| Compound | Space group | Case | Theory | Remark | Result |
|---|---|---|---|---|---|
| YAuGe | P63mc | r2SCAN-optimized geometry | PBEsol + Boltzmann transport with a constant mean free path | not checked against measurements | transverse orbital magnetoresistance Δρ/ρ (averaged over three axes, with field times mean free path at 100 T nm) 2.5 %; transverse orbital magnetoresistance Δρ/ρ (averaged over three axes, with field times mean free path at 1000 T nm) 98 %; longitudinal orbital magnetoresistance Δρ/ρ (averaged over three axes, with field times mean free path at 100 T nm) 0.56 %; longitudinal orbital magnetoresistance Δρ/ρ (averaged over three axes, with field times mean free path at 1000 T nm) 10 % |
| gas-phase reaction AlH2(vinyl) → AlH3 + C2H2 | - | - | r2SCAN-D4//PBE0-D3(BJ) | not checked against measurements | reaction enthalpy at 298 K 197.1 kJ/mol |
| one In atom on free-standing pristine monolayer 1T-PtSe2 | - | - | rev-vdW-DF2 on r2SCAN+rVV10 geometries | the same calculation in r2SCAN+rVV10 missed its lab check; may not be converged | binding energy (at its deepest site, against the free atom, positive if bound) 1.59 eV; energy relative to the free atom (at the transition state for passing through) 0.34 eV |
| scission of the Si-N bond of Si(NH2)(OH)2-NH2 (a Si3N4 model cluster) by HF2⁻ in aqueous solution | - | associative pathway, 3 additional explicit waters, etchant concentration 1 mol/L | ωB97M-V/SMD//B3LYP-D4 | this method missed its lab check | electronic energy of the reactant complex relative to the separated reactants -67.0 kJ/mol; electronic energy of the first transition state relative to the separated reactants (Si-F forms) -39.1 kJ/mol; electronic energy of the first intermediate relative to the separated reactants (adduct) -111.2 kJ/mol; electronic energy of the second intermediate relative to the separated reactants (adduct) -109.7 kJ/mol; electronic energy of the second transition state relative to the separated reactants (Si-N breaks) -89.9 kJ/mol; electronic energy of the product complex relative to the separated reactants -139.8 kJ/mol |
| non-crystalline InGaZnO4 formed by cooling at 3 kelvin per picosecond | - | O atom (bonded to 1 In, 1 Ga and 1 Zn; to 1 In, 1 Ga and 2 Zn without the defect; 2.25 Å from the defect) at an O vacancy (charge +2; the missing O was bonded to 1 In, 1 Ga and 2 Zn; nearest metals Zn at 2.2 Å, In at 2.5 Å, Ga at 2.7 Å, Zn at 3.0 Å and In at 3.5 Å) | HSE06 on r2SCAN geometries | such values missed their lab check; a learned potential made the glass; includes a lasting rearrangement of the glass | quadrupole coupling C_Q of ¹⁷O -2.08 MHz |
| gas-phase reaction AsMe3 + H2O → AsMe2(OH) + CH4 | - | - | ωB97M(2)//PBE0-D3(BJ) | not checked against measurements | reaction enthalpy at 298 K -27.3 kJ/mol |
| gas-phase dissociative ionization e⁻ + SiF3(SMe) → SiF2(SMe) + F⁺ + 2 e⁻ | - | - | r2SCAN-D4//ωB97X-D3(BJ) | not checked against measurements | thermochemical threshold energy at 0 K 24.21 eV |
| β-Ga2O3 | C2/m | interstitial N, in its lowest form at each charge | r2SCAN meta-GGA | the supercell may bias an open shell's anisotropy; not checked against measurements | slope of the formation energy with tensile biaxial strain in the (001) plane (charge +1, Fermi level at the valence band top) -67 meV/%; slope of the formation energy with tensile strain under uniaxial stress along [100] (charge +1, Fermi level at the valence band top) -10 meV/% |
| a Si vacancy near the interface of SiO2 on 4H-SiC(11-20) | - | 2.3 Å into the 4H-SiC from interface 1 | HISS | one site in one model; the defect moves or rebonds away from this site; a broken-symmetry spin state; the same calculation in HSE06 missed its lab check | transition level above valence band of 4H-SiC (+1/0) 2.17 eV; transition level above valence band of 4H-SiC (0/-1) 2.89 eV |
| gas-phase reaction BF → B + F | - | - | a collision-limit estimate on CCSD(T)//PBE0-D3(BJ) | not checked against measurements | log10 of an upper bound on the high-pressure rate constant in s⁻¹ (200 °C) -66.4; log10 of an upper bound on the high-pressure rate constant in s⁻¹ (300 °C) -52.0; log10 of an upper bound on the high-pressure rate constant in s⁻¹ (400 °C) -41.8 |
| near-interface oxygen vacancy in a-Al2O3/a-In3GaZn2O8 | - | site with 2 Al and 2 Zn neighbors in amorphous Al2O3, 0.4 Å away from interface 2 | HISS | one site in one model; a metastable level in HSE06; the same calculation in HSE06 missed its lab check | transition level above valence band of amorphous In3GaZn2O8 (+1/0) 2.77 eV |
| Zn-O cleavage step in wet etching of In, Ga, Zn or Sn oxide (e.g. IGZO or ITO) with aqueous H3PO4 (cluster model Zn(OH)(H2O)2-OZn(OH)(H2O)2) | - | 1 M etchant, 3 more waters treated explicitly, bond from the metal to the incoming group forms first | r2SCAN-D4/SMD//B3LYP-D4 | this method missed its lab check; the metal has fewer neighbors than in many solids, so may react far more easily than its film; the metal may hold too few waters; ωB97M-V's barriers on metals are below measured ones; forms with a further bridge, which can be much lower, were left out | Gibbs energy barrier at 25 °C (largest rise from the reactants or any minimum reached first) 26.1 kJ/mol; log10 of the Eyring rate per bond in s⁻¹ (25 °C, 1 mol/L of etchant) 8.2 |